Simulation summary

compound, space group, system, method, remark, result
InP (indium phosphide), "F-43m, No. 216", "O_P substitutional defect at a 30° Shockley partial with P core, Burgers vector 1/6⟨112⟩, line along ⟨110⟩, glide plane (111), core structure: glide set, with its core atoms paired along the line, one defect per 16.7 Å of line", DFT (r2SCAN), "this method missed its lab check in Si; includes the potential of a charged line, which depends on the cell", "Eb to the dislocation (Eb > 0 attractive), EF − E_VBM = 0.49 eV 0.98 eV; Eb to the dislocation (Eb > 0 attractive), EF − E_VBM = 0.99 eV 1.85 eV"
Si (silicon), "Fd-3m, No. 227", "substitutional Cr on the Si site at the 90° Shockley partial dislocation, Burgers vector 1/6⟨112⟩, line along ⟨110⟩, glide plane (111), core structure: glide set, with the double-period reconstruction, one defect per 15.4 Å of line", DFT (r2SCAN), this method missed its lab check, "defect–dislocation binding energy at midgap EF, q = -1 at the core and q = 0 in the bulk, positive for attraction 0.74 eV; defect–dislocation binding energy for q = 0, positive for attraction 0.57 eV; defect–dislocation binding energy for q = -1, positive for attraction 1.13 eV"